First-principles data

compound & symmetry & case & method & remark & result \\
\hline
the aqueous equilibrium [VO(O2)(OH)2]⁻ + H2O2 ⇌ [VO(O2)2(H2O)]⁻ + H2O & - & ligand, in any protonation state: peroxide & PBE0-D3(BJ)/SMD//B3LYP-D4 with 12 explicit outer waters & not checked against measurements, and ωB97M-V/SMD's mean absolute error on binding constants is 1.8 log units & log K at 25 °C 9.4 \\
monoclinic IGZO & P2/m, monoclinic & Va$_{Zn}$–Si$_{Ga}$ pair, cation-ordered phase, lowest-total-energy configuration at each defect charge & DD-r2SCAN & not checked against measurements & relaxation volume ΔV$_{rel}$ of the -1 charge state, Fermi energy at the valence band edge -3.7 Å^3; relaxation volume for q = -1, E$_{F}$ at the CBM -7.3 Å^3; ∂E^f/∂ε$_{biax}$, (001) plane, tensile ε > 0, q = -1, E$_{F}$ = VBM 22 meV/%; formation energy change per unit tensile strain under [100] uniaxial stress, q = -1, E$_{F}$ at the valence band maximum -17 meV/% \\
reaction of OH⁻ with GeH(GeH$_{3}$)$_{2}$-H (a germanium cluster model) in water that breaks the Ge–H bond & - & 2 extra explicit H2O, [etchant] = 1 M, associative pathway & ωB97M-V/SMD//B3LYP-D4 & this method missed its lab check; rough, as its top isn't a saddle; ωB97M-V's barriers for Ge and SiGe are far above those from measured etch rates & Gibbs free energy barrier at 25 °C (largest rise from the reactants or any preceding minimum) 111.4 kJ mol⁻¹; base-10 logarithm of the per-bond Eyring rate in s⁻¹ at 25 °C and an etchant concentration of 1 mol L⁻¹ -6.7; dilute-limit log k at 25 °C (k = second-order Eyring rate constant per bond in M⁻¹ s⁻¹) -6.7 \\
the reaction AlH2Cl* → AlHCl* + H* on Al-terminated γ-TiAl(110) & - & - & rev-vdW-DF2 & this method puts whole depositions too far uphill; a bond is so stretched that an adsorbate may be little more than its pieces & reaction energy for separately adsorbed reactants and products -0.27 eV \\